Computed values

La₃Fe₇Al₂ in R3̄m, rhombohedral / DFT (r2SCAN) / occupation n_5d per La atom: 2.7 / centroid of the occupied La 5d PDOS (EF = 0): -2.09 eV / occupation n_4f per La atom: 0.2 / centroid of the occupied La 4f PDOS (EF = 0): -1.42 eV / occupation n_3d per Fe atom: 6.7 / centroid of the occupied Fe 3d PDOS (EF = 0): -2.46 eV
magnesium borohydride (Mg(BH₄)₂) in P4₂nm, tetragonal / DFT (r2SCAN) / occupation n_2p per B atom: 2.9 / DOS-weighted average of E − E_VBM over occupied B 2p states: -1.21 eV / occupation n_1s per H atom: 1.0 / DOS-weighted average of E − E_VBM over occupied H 1s states: -2.53 eV
V2W2Al in C2/m / DFT (r2SCAN) / occupation n_3d per V atom: 3.9 / centroid of the occupied V 3d PDOS (EF = 0): -1.48 eV / occupation n_5d per W atom: 5.0 / centroid of the occupied W 5d PDOS (EF = 0): -2.70 eV / occupation n_3p per Al atom: 2.5 / centroid of the occupied Al 3p PDOS (EF = 0): -3.31 eV
CaCo₄Sn₂Ge₄ in I4̄2m, tetragonal / DFT (r2SCAN) / occupation n_3d per Co atom: 8.1 / centroid of the occupied Co 3d PDOS (EF = 0): -2.01 eV / occupation n_5s per Sn atom: 1.4 / centroid of the occupied Sn 5s PDOS (EF = 0): -7.97 eV / occupation n_5p per Sn atom: 2.6 / centroid of the occupied Sn 5p PDOS (EF = 0): -4.06 eV
K₄NaCuO₂S in P4/mmm, tetragonal / r²SCAN+rVV10 / occupation n_3p per K atom: 5.9 / DOS-weighted average of E − E_VBM over occupied K 3p states: -13.80 eV / occupation n_3d per Cu atom: 9.5 / DOS-weighted average of E − E_VBM over occupied Cu 3d states: -1.83 eV / occupation n_2p per O atom: 5.3 / DOS-weighted average of E − E_VBM over occupied O 2p states: -2.26 eV
Y₃Ga₅HfO₁₄ in P321, trigonal / DFT (r2SCAN) / occupation n_4d per Y atom: 1.1 / DOS-weighted average of E − E_VBM over occupied Y 4d states: -2.24 eV / occupation n_4s per Ga atom: 0.5 / DOS-weighted average of E − E_VBM over occupied Ga 4s states: -5.11 eV / occupation n_4p per Ga atom: 0.8 / DOS-weighted average of E − E_VBM over occupied Ga 4p states: -3.04 eV
LaYRu in P2₁/c, monoclinic / DFT (r2SCAN) / occupation n_4d per Ru atom: 7.5 / centroid of the occupied Ru 4d PDOS (EF = 0): -2.04 eV
BaCo₂Ga₆Al₃ in P6/mmm, hexagonal / DFT (r2SCAN) / occupation n_4p per Ga atom: 2.3 / centroid of the occupied Ga 4p PDOS (EF = 0): -3.56 eV / occupation n_3p per Al atom: 2.0 / centroid of the occupied Al 3p PDOS (EF = 0): -4.41 eV
BaLa₇Mg₅Nb₃O₂₄ in P1, triclinic / DFT (r2SCAN) / occupation n_5p per Ba atom: 5.9 / DOS-weighted average of E − E_VBM over occupied Ba 5p states: -10.43 eV / occupation n_5d per La atom: 1.2 / DOS-weighted average of E − E_VBM over occupied La 5d states: -2.46 eV / occupation n_4f per La atom: 0.2 / DOS-weighted average of E − E_VBM over occupied La 4f states: -1.56 eV
LaFeB in P4/nmm, tetragonal / r²SCAN+rVV10 / occupation n_2p per B atom: 2.5 / centroid of the occupied B 2p PDOS (EF = 0): -2.82 eV
Ti₄Pt₂In₅ in P2/m, monoclinic / DFT (r2SCAN) / occupation n_5p per In atom: 2.3 / centroid of the occupied In 5p PDOS (EF = 0): -3.38 eV
K4La3PuO8 in R-3m / r²SCAN+U / occupation n_6d per Pu atom: 1.2 / DOS-weighted average of E − E_VBM over occupied Pu 6d states: -3.76 eV / occupation n_5f per Pu atom: 5.2 / DOS-weighted average of E − E_VBM over occupied Pu 5f states: -0.57 eV / occupation n_2p per O atom: 4.9 / DOS-weighted average of E − E_VBM over occupied O 2p states: -3.32 eV
Hf3Ti2Ga3 in P63/mcm / DFT (r2SCAN) / occupation n_4p per Ga atom: 2.6 / centroid of the occupied Ga 4p PDOS (EF = 0): -2.10 eV
C4H12Br4PtS2 in P21/c / r²SCAN+rVV10 / occupation n_4p per Br atom: 5.4 / DOS-weighted average of E − E_VBM over occupied Br 4p states: -1.16 eV
Ce₂PuO₄Te in P4/mmm, tetragonal / r²SCAN+U / occupation n_5p per Te atom: 4.6 / centroid of the occupied Te 5p PDOS (EF = 0): -2.36 eV
Mo3Cr5 in Cmmm / DFT (r2SCAN) / occupation n_4d per Mo atom: 5.2 / centroid of the occupied Mo 4d PDOS (EF = 0): -2.85 eV / occupation n_3d per Cr atom: 5.0 / centroid of the occupied Cr 3d PDOS (EF = 0): -2.34 eV
Ti₃Zn₂Ga₄ in C2/m, monoclinic / DFT (r2SCAN) / occupation n_3d per Ti atom: 3.1 / centroid of the occupied Ti 3d PDOS (EF = 0): -1.78 eV / occupation n_3d per Zn atom: 9.9 / centroid of the occupied Zn 3d PDOS (EF = 0): -8.07 eV / occupation n_4s per Ga atom: 1.1 / centroid of the occupied Ga 4s PDOS (EF = 0): -7.65 eV
CeAgI₆ in P1̄, triclinic / r²SCAN+rVV10 / occupation n_4d per Ag atom: 9.8 / centroid of the occupied Ag 4d PDOS (EF = 0): -3.85 eV / occupation n_5d per Ce atom: 2.2 / occupation n_4f per Ce atom: 1.1 / centroid of the occupied Ce 4f PDOS (EF = 0): -0.91 eV / occupation n_5p per I atom: 5.2
Y8RhAg2 in C2/m / DFT (r2SCAN) / occupation n_4d per Y atom: 2.1 / centroid of the occupied Y 4d PDOS (EF = 0): -1.33 eV / occupation n_4d per Rh atom: 8.4 / centroid of the occupied Rh 4d PDOS (EF = 0): -2.66 eV / occupation n_4d per Ag atom: 9.7 / centroid of the occupied Ag 4d PDOS (EF = 0): -5.23 eV
RhPd₃ in I4/mmm, tetragonal / DFT (r2SCAN) / occupation n_4d per Rh atom: 8.1 / centroid of the occupied Rh 4d PDOS (EF = 0): -2.44 eV / occupation n_4d per Pd atom: 9.2 / centroid of the occupied Pd 4d PDOS (EF = 0): -2.82 eV
Ni₃Cu in Pnma, orthorhombic / DFT (r2SCAN) / occupation n_3d per Ni atom: 8.8 / centroid of the occupied Ni 3d PDOS (EF = 0): -2.10 eV / occupation n_3d per Cu atom: 9.7 / centroid of the occupied Cu 3d PDOS (EF = 0): -3.03 eV
Sn₃GeSe₄ in P2/c, monoclinic / r²SCAN+rVV10 / occupation n_5s per Sn atom: 1.9 / centroid of the occupied Sn 5s PDOS (EF = 0): -6.40 eV / occupation n_5p per Sn atom: 1.8 / occupation n_4s per Ge atom: 1.9 / centroid of the occupied Ge 4s PDOS (EF = 0): -7.62 eV / occupation n_4p per Ge atom: 1.9
BaNi₂Ga₃ in Cmcm, orthorhombic / DFT (r2SCAN) / occupation n_5p per Ba atom: 5.9 / centroid of the occupied Ba 5p PDOS (EF = 0): -13.63 eV / occupation n_3d per Ni atom: 8.9 / centroid of the occupied Ni 3d PDOS (EF = 0): -1.94 eV / occupation n_4s per Ga atom: 1.2 / centroid of the occupied Ga 4s PDOS (EF = 0): -6.72 eV
MgHfWO₆ in P4₂nm, tetragonal / DFT (r2SCAN) / occupation n_5d per Hf atom: 1.6 / DOS-weighted average of E − E_VBM over occupied Hf 5d states: -3.65 eV / occupation n_5d per W atom: 3.0 / DOS-weighted average of E − E_VBM over occupied W 5d states: -4.69 eV / occupation n_2p per O atom: 5.0 / DOS-weighted average of E − E_VBM over occupied O 2p states: -2.67 eV
YBiTe₃ in P2₁/m, monoclinic / r²SCAN+rVV10 / occupation n_5p per Te atom: 4.5 / DOS-weighted average of E − E_VBM over occupied Te 5p states: -1.82 eV
C24H30O18P6Tb2 in P-1 / r²SCAN+rVV10 / occupation n_3p per P atom: 1.3 / DOS-weighted average of E − E_VBM over occupied P 3p states: -6.00 eV / occupation n_2p per O atom: 5.0 / DOS-weighted average of E − E_VBM over occupied O 2p states: -3.79 eV
Ag₅Zn₂Sn in Immm, orthorhombic / DFT (r2SCAN) / occupation n_4d per Ag atom: 9.9 / centroid of the occupied Ag 4d PDOS (EF = 0): -5.07 eV / occupation n_3d per Zn atom: 10 / centroid of the occupied Zn 3d PDOS (EF = 0): -7.78 eV / occupation n_5s per Sn atom: 1.7 / centroid of the occupied Sn 5s PDOS (EF = 0): -7.05 eV
Sr₃GeAs₄ in Pnma, orthorhombic / r²SCAN+rVV10 / occupation n_4s per Ge atom: 1.3 / DOS-weighted average of E − E_VBM over occupied Ge 4s states: -9.37 eV / occupation n_4p per Ge atom: 2.5 / occupation n_4s per As atom: 1.7 / DOS-weighted average of E − E_VBM over occupied As 4s states: -10.13 eV / occupation n_4p per As atom: 4.2
Na₂Mg₃(SO₄)₃(OH)₂·4H₂O in Cmc2₁, orthorhombic / DFT (r2SCAN) / occupation n_1s per H atom: 0.3 / DOS-weighted average of E − E_VBM over occupied H 1s states: -6.47 eV / occupation n_3p per S atom: 1.2 / DOS-weighted average of E − E_VBM over occupied S 3p states: -5.95 eV / occupation n_2p per O atom: 5.0 / DOS-weighted average of E − E_VBM over occupied O 2p states: -2.86 eV
Gd₄Si₂O₇S₃ in I4₁/amd, tetragonal / DFT (r2SCAN) / occupation n_5d per Gd atom: 1.4 / DOS-weighted average of E − E_VBM over occupied Gd 5d states: -3.90 eV / occupation n_4f per Gd atom: 7.1 / DOS-weighted average of E − E_VBM over occupied Gd 4f states: -4.29 eV / occupation n_3p per Si atom: 0.9 / DOS-weighted average of E − E_VBM over occupied Si 3p states: -6.19 eV
C₆H₂₀CuN₁₀ in P1̄, triclinic / r²SCAN+rVV10 / occupation n_1s per H atom: 0.6 / DOS-weighted average of E − E_VBM over occupied H 1s states: -6.25 eV
SmAuAs₂ in Cmce, orthorhombic / DFT (r2SCAN) / occupation n_5d per Sm atom: 2.2 / occupation n_5d per Au atom: 9.7 / centroid of the occupied Au 5d PDOS (EF = 0): -4.56 eV / occupation n_4s per As atom: 1.6 / centroid of the occupied As 4s PDOS (EF = 0): -10.92 eV / occupation n_4p per As atom: 3.6